Computed values

DFT (PBEsol) predicts that triclinic Cs2 Se1 Te3 Ti2 [P1] has a net spin moment of 0.25 μ_B/atom.